Calculated properties

clean (111) facet of Pt, reaction C5H14NSi* + H2 → SiMe3(NMe2) + H* at a full inhibitor layer of (dimethylamino)trimethylsilane (bound by SiMe3(NMe2) → SiC5H14N* + ½ H2; 1.8 per nm²), lateral cell area: 1.67 nm² by rev-vdW-DF2//r2SCAN+rVV10 (remark: r2SCAN+rVV10 missed its lab check on layers' densities and losses) -> activation barrier (from the adsorbed state) 0.30 eV, transition-state energy (relative to the separated reactants) 0.26 eV, largest barrier from a minimum on the path itself 0.76 eV, reaction energy (from the separated reactants to the adsorbed products) -0.49 eV, reaction energy (from the separated reactants to the separated products) 0.50 eV, desorption energy of the gaseous product 0.99 eV
InGaZnO₄ quenched into the amorphous state at 3 K ps⁻¹, O atom (bonded to 2 In and 1 Ga; 3.55 Å from the defect) at interstitial H (charge +1; as a hydroxyl; nearest metals Zn at 2.4 Å, In at 2.6 Å, In at 2.7 Å, In at 2.8 Å and In at 2.8 Å) by r²SCAN (remark: not checked against measurements; a learned potential made the glass; without the cell's charged background, about 0.2 eV higher per unit of positive charge; with the core hole its sign may differ) -> initial-state O 1s binding-energy shift (relative to its element's mean in the defect-free film) -0.14 eV, initial-state O 1s binding-energy shift (relative to the same atom without the defect) 0.02 eV
the gas-phase dissociative ionization e⁻ + HNiPr2 → NiPr2⁺ (rearranged) + H + 2 e⁻, parent molecule: diisopropylamine by ωB97M-V//ωB97X-D3(BJ) -> thermochemical threshold energy at 0 K 9.06 eV
an adlayer of NH2 on Si-terminated Mo3Si(110), 1.35 nm² cell by rev-vdW-DF2 -> work function (5.9 per nm²) 2.61 eV, mean Bader charge per adsorbate (5.9 per nm²) -0.74 e, work function (8.9 per nm²) 2.66 eV, mean Bader charge per adsorbate (8.9 per nm²) -0.75 e, work function (10.3 per nm²) 2.34 eV, mean Bader charge per adsorbate (10.3 per nm²) -0.70 e